ωB97M-V//ωB97X-D3(BJ) gives the gas-phase dissociative ionization e⁻ + ZnHBr → ZnBr + H⁺ + 2 e⁻ (remark: not checked against measurements) a thermochemical reaction threshold ΔE(0 K) of 16.82 eV.
ωB97M-V//ωB97X-D3(BJ) gives the process SbOF<sub>2</sub>(g) + e⁻ → SbOF(g) + F⁺(g) + 2e⁻ (remark: not checked against measurements) a thermochemical reaction threshold ΔE(0 K) of 20.50 eV.
ωB97M-V//ωB97X-D3(BJ) gives the gas-phase ion-pair formation e⁻ + Mo(NtBu)2(NMe2) → Mo(NtBu)(NMe2)⁻ + NtBu⁺ (rearranged) + e⁻ (remark: not checked against measurements) a thermochemical reaction threshold ΔE(0 K) of 9.84 eV.
B2GP-PLYP-D3(BJ)//ωB97X-D3(BJ) predicts that the gas-phase dissociative ionization e⁻ + As(tBu) → As⁺ + tBu + 2 e⁻ (remark: not checked against measurements; an atom's spin-orbit lowering may be too small) has a thermochemical reaction threshold ΔE(0 K) of 11.73 eV.
r2SCAN-D4//ωB97X-D3(BJ) predicts that the gas-phase ion-pair formation e⁻ + Mo(NH2)2 → Mo(NH2)⁺ + NH2⁻ + e⁻ (remark: not checked against measurements) has a thermochemical reaction threshold ΔE(0 K) of 9.73 eV.
PBE0-D3(BJ)//ωB97X-D3(BJ) predicts that dissociative electron capture by Al(PH<sub>3</sub>) in the gas phase to form Al⁻ and PH<sub>3</sub> (remark: not checked against measurements) has a thermochemical reaction threshold ΔE(0 K) of -0.06 eV.
B2GP-PLYP-D3(BJ)//ωB97X-D3(BJ) gives dissociative electron capture by gaseous TiF<sub>2</sub> to give TiF⁻ and atomic fluorine (remark: not checked against measurements) a thermochemical reaction threshold ΔE(0 K) of 5.54 eV.
CCSD(T)//ωB97X-D3(BJ) predicts that the gas-phase ion-pair formation e⁻ + ScH2(OH) → ScH2⁺ + OH⁻ + e⁻ (remark: not checked against measurements; a ground state's spin is unsure) has a thermochemical reaction threshold ΔE(0 K) of 10.78 eV.
PBE0-D3(BJ)//ωB97X-D3(BJ) predicts that the gas-phase dissociative ionization e⁻ + SiMe2Cl → SiMeCl⁺ + CH3 + 2 e⁻ (remark: not checked against measurements) has a thermochemical reaction threshold ΔE(0 K) of 10.94 eV.
B2GP-PLYP-D3(BJ)//ωB97X-D3(BJ) gives the AlH(OSiH<sub>3</sub>)⁺ + H + 2e⁻ channel in electron ionization of gaseous AlH<sub>2</sub>(OSiH<sub>3</sub>) (remark: not checked against measurements) a thermochemical reaction threshold ΔE(0 K) of 10.44 eV.
r2SCAN-D4//ωB97X-D3(BJ) gives the gas-phase ion-pair formation e⁻ + Rh(iPr-amd)(CO) → Rh(CO)⁻ + iPr-amd⁺ (rearranged) + e⁻ (iPr-amd: N,N'-diisopropylacetamidinato) (remark: not checked against measurements) a thermochemical reaction threshold ΔE(0 K) of 7.65 eV.
r2SCAN-D4//ωB97X-D3(BJ) predicts that the gas-phase dissociative electron attachment e⁻ + Ti(SiH3)(OMe)3 → Ti(OMe)3 + SiH3⁻ (remark: not checked against measurements) has a thermochemical reaction threshold ΔE(0 K) of 0.83 eV.
B2GP-PLYP-D3(BJ)//ωB97X-D3(BJ) gives the CH<sub>2</sub>⁺ + Br + 2e⁻ channel in electron ionization of gaseous CH<sub>2</sub>Br (remark: not checked against measurements) a thermochemical reaction threshold ΔE(0 K) of 13.58 eV.
CCSD(T)//ωB97X-D3(BJ) predicts that the gas-phase dissociative ionization e⁻ + BH3(SMe2) → BH2(SMe2) + H⁺ + 2 e⁻ (remark: not checked against measurements) has a thermochemical reaction threshold ΔE(0 K) of 17.63 eV.
ωB97M-V//ωB97X-D3(BJ) predicts that the gas-phase dissociative electron attachment e⁻ + Mo(O)Me → MoO + CH3⁻ (remark: not checked against measurements) has a thermochemical reaction threshold ΔE(0 K) of 2.83 eV.
ωB97M-V//ωB97X-D3(BJ) gives the EI fragmentation ScI + e⁻ → I⁺ + Sc + 2e⁻ in the gas phase (remark: not checked against measurements; includes a large, rough spin-orbit shift; a ground state's spin is unsure) a thermochemical reaction threshold ΔE(0 K) of 13.21 eV.
B2GP-PLYP-D3(BJ)//ωB97X-D3(BJ) predicts that the gas-phase dissociative electron attachment e⁻ + PtMe3 → PtMe2⁻ + CH3 (remark: not checked against measurements) has a thermochemical reaction threshold ΔE(0 K) of 0.42 eV.
r2SCAN-D4//ωB97X-D3(BJ) gives the gas-phase ion-pair formation e⁻ + AlHPh → AlH⁺ + Ph⁻ + e⁻ (remark: not checked against measurements) a thermochemical reaction threshold ΔE(0 K) of 9.67 eV.
PBE0-D3(BJ)//ωB97X-D3(BJ) gives the gas-phase electron-impact dissociative ionization BCl<sub>2</sub>(OSiH<sub>3</sub>) + e⁻ → SiH<sub>3</sub>O⁺ (rearranged) + BCl<sub>2</sub> + 2e⁻ (remark: not checked against measurements) a thermochemical reaction threshold ΔE(0 K) of 12.48 eV.
CCSD(T)//ωB97X-D3(BJ) gives the dissociative (e,2e) ionization of gas-phase WCl(NH<sub>2</sub>) to NH<sub>2</sub>⁺ and neutral WCl (remark: not checked against measurements; a ground state's spin is unsure) a thermochemical reaction threshold ΔE(0 K) of 15.31 eV.
r2SCAN-D4//ωB97X-D3(BJ) gives the gas-phase dissociative electron attachment e⁻ + nBuNH2 → NH2CH2CH2⁻ + C2H5 (parent molecule: butylamine) (remark: not checked against measurements) a thermochemical reaction threshold ΔE(0 K) of 3.24 eV.
B2GP-PLYP-D3(BJ)//ωB97X-D3(BJ) predicts that the gas-phase dissociative ionization e⁻ + GeMe2F → GeMe2⁺ + F + 2 e⁻ (remark: not checked against measurements) has a thermochemical reaction threshold ΔE(0 K) of 12.18 eV.
ωB97M-V//ωB97X-D3(BJ) gives dissociative electron capture by gaseous PtOF<sub>2</sub> to give PtOF⁻ and atomic fluorine (remark: not checked against measurements) a thermochemical reaction threshold ΔE(0 K) of -0.95 eV.
r2SCAN-D4//ωB97X-D3(BJ) gives the polar dissociation of gaseous CH<sub>2</sub>(SiH<sub>3</sub>)<sub>2</sub> under electron impact (positive ion: rearranged CH<sub>2</sub>SiH<sub>3</sub>⁺, negative ion: SiH<sub>3</sub>⁻) (parent molecule: 1,3-disilapropane) (remark: not checked against measurements) a thermochemical reaction threshold ΔE(0 K) of 9.29 eV.
CCSD(T)//ωB97X-D3(BJ) predicts that the gas-phase EI fragmentation pathway RuCl₂Br + e⁻ → RuCl₂ + Br⁺ + 2e⁻ (remark: not checked against measurements) has a thermochemical reaction threshold ΔE(0 K) of 13.56 eV.
ωB97M-V//ωB97X-D3(BJ) gives the gas-phase dissociative ionization e⁻ + SiH2(thf) → SiH2 + THF⁺ + 2 e⁻ (thf: tetrahydrofuran) (remark: not checked against measurements) a thermochemical reaction threshold ΔE(0 K) of 10.16 eV.
PBE0-D3(BJ)//ωB97X-D3(BJ) predicts that the gas-phase EI fragmentation pathway RhCl(NH₂) + e⁻ → Rh(NH₂) + Cl⁺ + 2e⁻ (remark: not checked against measurements; a ground state's spin is unsure) has a thermochemical reaction threshold ΔE(0 K) of 16.41 eV.
r2SCAN-D4//ωB97X-D3(BJ) predicts that the gas-phase ion-pair formation e⁻ + WCl5(OH2) → WCl4(OH2)⁺ + Cl⁻ + e⁻ (remark: not checked against measurements) has a thermochemical reaction threshold ΔE(0 K) of 6.83 eV.
B2GP-PLYP-D3(BJ)//ωB97X-D3(BJ) predicts that the gas-phase electron-impact dissociative ionization e + Ta(SH)<sub>4</sub> → Ta(SH)<sub>3</sub>⁺ + SH + 2e (remark: not checked against measurements) has a thermochemical reaction threshold ΔE(0 K) of 10.78 eV.
r2SCAN-D4//ωB97X-D3(BJ) predicts that the gas-phase dissociative ionization e⁻ + CoCp(N2) → CoCp⁺ + N2 + 2 e⁻ (remark: not checked against measurements) has a thermochemical reaction threshold ΔE(0 K) of 8.31 eV.
PBE0-D3(BJ)//ωB97X-D3(BJ) gives the gas-phase dissociative ionization e⁻ + Mo(NtBu)(OH)2 → Mo(OH)2 + NtBu⁺ (rearranged) + 2 e⁻ (remark: not checked against measurements; a ground state's spin is unsure) a thermochemical reaction threshold ΔE(0 K) of 10.45 eV.
CCSD(T)//ωB97X-D3(BJ) gives the gas-phase ion-pair formation e⁻ + 1-C6H12 → CH2CHCH2CH2CH2⁺ (rearranged) + CH3⁻ + e⁻ (parent molecule: 1-hexene) (remark: not checked against measurements) a thermochemical reaction threshold ΔE(0 K) of 10.54 eV.